First-principles data

| Formula | Symmetry | Functional | Electron DOS effective mass [m₀] | Effective density of states for electrons at T = 300 K [cm^-3] | Splitting between the lowest and second-lowest conduction bands [eV] | Effective mass of a hole (m*_h) [m₀] | Density-of-states mass m_d* for holes [m₀] | N_v at 300 K [cm^-3] |
|---|---|---|---|---|---|---|---|---|
| Rb2YBiSe4 | No. 10 | r2SCAN+rVV10 | 0.48 | 8.3e+18 | 0.61 | 0.90 | 1.8 | 5.9e+19 |